Simulation summary

| compound | system | method | remark | trap energy above the valence band of 1L MoS₂, +2/+1 transition [eV] |
|---|---|---|---|---|
| O vacancy near the interface of amorphous Al₂O₃ on monolayer MoS₂ | 3-coordinated site (all Al) in amorphous Al₂O₃, 6.3 Å away from interface 2 | TASK | one site in one model; one charge is only metastable; includes a wider rearrangement of the stack; not converged with the cell's size; an unsure charge correction; a lower structure may be missing; the same calculation in HSE06 missed its lab check | 4.16 |